First-principles data

Gd2IrO5 (P42/m); r²SCAN (remark: the magnetic order is undecided); maximum local magnetic moment 6.85 μB; saturation magnetic polarisation Js 0.10 T; abs(P(EF)) 100 %; energy by which FM order is favored over the best competing order -4 meV per magnetic atom
V5CoGa4 (P4/m); r²SCAN; maximum local magnetic moment 1.67 μB; saturation magnetic polarisation Js 0.00 T; abs(P(EF)) 0.00 %; energy by which FM order is favored over the best competing order -26 meV per magnetic atom
NbMoMn3P5 (R3m); r2SCAN+rVV10 (remark: the magnetic order is undecided); maximum local magnetic moment 3.16 μB; saturation magnetic polarisation Js 0.00 T; abs(P(EF)) 0.00 %; energy by which FM order is favored over the best competing order -58 meV per magnetic atom
magnesium nickel manganese oxide (Mg4NiMn3O8) (C222); r2SCAN+U (remark: the magnetic order is undecided); maximum local magnetic moment 4.20 μB; saturation magnetic polarisation Js 0.00 T; energy by which FM order is favored over the best competing order -60 meV per magnetic atom
Cr-Ni-Pd compound Cr3Ni3Pd (Pbcm); r²SCAN; maximum local magnetic moment 2.90 μB; saturation magnetic polarisation Js 0.00 T; abs(P(EF)) 0.00 %
MnFeRu4SnSb (P4/mmm); r²SCAN; maximum local magnetic moment 3.67 μB; saturation magnetic polarisation Js 0.80 T; abs(P(EF)) 85 %; energy by which FM order is favored over the best competing order 49 meV per magnetic atom
Mn2Si5N8 (P21); r²SCAN; maximum local magnetic moment 3.98 μB; saturation magnetic polarisation Js 0.00 T; energy by which FM order is favored over the best competing order -74 meV per magnetic atom
manganese indium tungsten oxide (Mn2InWO6) (P1); r2SCAN+U; maximum local magnetic moment 4.13 μB; saturation magnetic polarisation Js 0.00 T; energy by which FM order is favored over the best competing order -27 meV per magnetic atom
Mo-Co-Ni-Pt compound Mo2CoNiPt3 (P21/m); r²SCAN; maximum local magnetic moment 1.80 μB; saturation magnetic polarisation Js 0.00 T; abs(P(EF)) 0.00 %; energy by which FM order is favored over the best competing order -69 meV per magnetic atom
strontium ruthenium niobium oxide (Sr2RuNbO6) (I4122); SCAN; maximum local magnetic moment 0.60 μB; saturation magnetic polarisation Js 0.09 T; abs(P(EF)) 100 %; energy by which FM order is favored over the best competing order 5 meV per magnetic atom
Fe9F31 (R3); r2SCAN+U; maximum local magnetic moment 4.09 μB; saturation magnetic polarisation Js 0.11 T; energy by which FM order is favored over the best competing order -146 meV per magnetic atom
YFeScCrN4 (Imma); r²SCAN (remark: the magnetic order is undecided); maximum local magnetic moment 3.76 μB; saturation magnetic polarisation Js 0.27 T; abs(P(EF)) 99 %; energy by which FM order is favored over the best competing order -107 meV per magnetic atom
Li7Mn9Rh7O32 (R3m); HSE (remark: the magnetic order is undecided); maximum local magnetic moment 2.65 μB; saturation magnetic polarisation Js 0.06 T; energy by which FM order is favored over the best competing order -3 meV per magnetic atom
lanthanum beryllium gallium germanide (La2Be2GaGe) (P63mc); r²SCAN; maximum local magnetic moment 0.16 μB; saturation magnetic polarisation Js 0.11 T; abs(P(EF)) 34 %
SrMnGeO5 (P63/mmc); r2SCAN+U; maximum local magnetic moment 2.50 μB; saturation magnetic polarisation Js 0.00 T; energy by which FM order is favored over the best competing order -76 meV per magnetic atom
Sc-Fe-Co compound Sc2Fe3Co (P63/mmc); r²SCAN; maximum local magnetic moment 2.64 μB; saturation magnetic polarisation Js 0.92 T; abs(P(EF)) 7 %; energy by which FM order is favored over the best competing order 147 meV per magnetic atom
Fe5AsN4 (Pmm2); r2SCAN+rVV10; maximum local magnetic moment 3.18 μB; saturation magnetic polarisation Js 0.00 T; abs(P(EF)) 0.00 %
Sc4B3Bi (P-6m2); r²SCAN; maximum local magnetic moment 0.53 μB; saturation magnetic polarisation Js 0.00 T; abs(P(EF)) 0.00 %; energy by which FM order is favored over the best competing order -18 meV per magnetic atom
MnFeO2(OH) (Pmmn); r2SCAN+U+rVV10; maximum local magnetic moment 4.10 μB; saturation magnetic polarisation Js 0.00 T; energy by which FM order is favored over the best competing order -150 meV per magnetic atom
delta-AgV2O5; r2SCAN+U (remark: the magnetic order is undecided); maximum local magnetic moment 0.62 μB
barium titanium oxide (BaTi2O4) (Pmmn); r2SCAN+U; maximum local magnetic moment 0.66 μB; saturation magnetic polarisation Js 0.00 T; energy by which FM order is favored over the best competing order -18 meV per magnetic atom
chromium niobium oxide (CrNb5O6) (P4/mmm); GGA-PBEsol; maximum local magnetic moment 1.59 μB; saturation magnetic polarisation Js 0.00 T; abs(P(EF)) 0.00 %; energy by which FM order is favored over the best competing order -24 meV per magnetic atom
nickel sulfide (Ni7S16) (R-3); r²SCAN (remark: the magnetic order is undecided); maximum local magnetic moment 1.21 μB; saturation magnetic polarisation Js 0.06 T; abs(P(EF)) 61 %
MgScHfTiO6 (R3); r²SCAN; maximum local magnetic moment 0.62 μB; saturation magnetic polarisation Js 0.00 T; energy by which FM order is favored over the best competing order -3 meV per magnetic atom